Calculated properties

thermal ALD of MoSi2 on Mo/Si-terminated tetragonal MoSi2(110) from Mo(C6H6)2, then SiH4, doses: 10 Pa for 2 s then 100 Pa for 10 s, with 5 s purges | a mean-field microkinetic model on rev-vdW-DF2 (worse than guessing on published processes) (remark: this model missed its lab check; the model has no sink for the precursor's carbon, so any that stays limits growth; no growth of MoSi2, with solid SiC favoured; that may be false, as this functional puts deposition too far uphill) | net GPC (Mo, 200 °C): 0.00 atoms/nm² | net GPC (Si, 200 °C): 0.00 atoms/nm² | net GPC (Mo, 300 °C): 0.00 atoms/nm² | net GPC (Si, 300 °C): 0.00 atoms/nm² | net GPC (Mo, 400 °C): 0.00 atoms/nm² | net GPC (Si, 400 °C): 0.00 atoms/nm²
Mo(CO)6-then-NH3 thermal ALD of Mo2N on Mo/N-terminated β-Mo2N (001), doses: 10 Pa for 2 s then 100 Pa for 10 s, with 5 s purges | a mean-field microkinetic model on optB88-vdW//rev-vdW-DF2 (worse than guessing on published processes) (remark: this model missed its lab check; the model lacks some of a nitride's states, so a lack of growth may be false; growth from the precursor alone may be false; the model has no sink for the precursor's carbon, so any that stays limits growth; saturation is unsure, as dense layers rebuild the surface; self-limited growth, off the film's composition, with solid C favoured; the amount may depend on the film's assumed reach) | net GPC (Mo, 200 °C): 13 atoms/nm² | net GPC (N, 200 °C): 13 atoms/nm²
Mo<sub>5</sub>Si<sub>3</sub> thermal ALD with alternating MoO<sub>2</sub>Cl<sub>2</sub> and SiH<sub>2</sub>I<sub>2</sub> pulses, MoO<sub>2</sub>Cl<sub>2</sub> first, on Si-terminated Mo<sub>5</sub>Si<sub>3</sub>(110), doses: 10 Pa for 2 s then 100 Pa for 10 s, with 5 s purges | a mean-field microkinetic model on rev-vdW-DF2 (worse than guessing on published processes) (remark: this model missed its lab check; some by-products' volatility is assumed; saturation is unsure, as dense layers rebuild the surface; no growth of Mo5Si3, with solid SiO2 favoured; that may be false, as this functional puts deposition too far uphill) | net GPC (Mo, 400 °C): 0.00 atoms/nm² | net GPC (Si, 400 °C): 0.00 atoms/nm²